Computed values

r²SCAN on HSE06 geometries predicts that C on O's site in monoclinic ZrO2 (P21/c) (charge +3, spin 1/2, on the O site with 3 Zr at a mean 2.09 Å, about C1 symmetry, nucleus: Zr with 6 O at 2.03 to 2.32 Å and 1 C at 2.48 Å, 2.48 Å from the atom with the most spin) has a quadrupolar coupling constant of ⁹¹Zr of -33.2 MHz and a Voronoi atomic spin population ρ of 0.061 electrons. r²SCAN on HSE06 geometries predicts that N on the O site (N$_\text{O}$) in zircon (ZrSiO$_{4}$) (charge 0, spin 1/2, about Cs symmetry, nucleus: Zr with 7 O at 2.12 to 2.30 Å and 1 N at 2.19 Å, 2.19 Å from the atom with the most spin) has a quadrupolar coupling constant of ⁹¹Zr of -28.3 MHz and a Voronoi atomic spin population ρ of -0.006 electrons. HSE06 gives Al on the Hf site (Al$_\text{Hf}$) in HZO (Pc, No. 7) (polar orthorhombic phase, Hf and Zr in alternate (001) planes, charge +1, spin 1, about C1 symmetry, nucleus: Zr with 7 O at 2.04 to 2.29 Å, 3.8 Å from the atom with the most spin) (remark: a lower, rearranged state exists) a quadrupolar coupling constant of ⁹¹Zr of -16.8 MHz, an asymmetry parameter η of 0.70, a Voronoi atomic spin population ρ of -0.009 electrons, a s-projected spin magnetization within the atom's PAW sphere of -0.001 electrons and a d-projected spin magnetization within the atom's PAW sphere of -0.007 electrons.